According to GGA-PBE, InAl2GaO6 (space group R3) has a ΔH$_{mix}$ relative to InAl$_3$O$_6$ (R3) and InGa$_3$O$_6$ (R3) of 11.50 meV atom⁻¹.